DFT results

| Crystal | System | Method | avg. bond length (stretching bonds) [Å] |
|---|---|---|---|
| hydroxylated α-cristobalite SiO₂(101) (single silanols, 4.9 OH/nm²) | band of the O-H stretch of OH bonded to Sn (3 modes per cell) at the reacting site before the step Sn-O-H* + HfCl4 → Sn-O-HfCl3* + HCl (earlier: SnCl4 binds at O-H and loses Cl as HCl, then H2O replaces the grafted group's Cl with OH, releasing HCl (three times)), computational cell 1.6 nm² in area | rev-vdW-DF2 | 0.975 |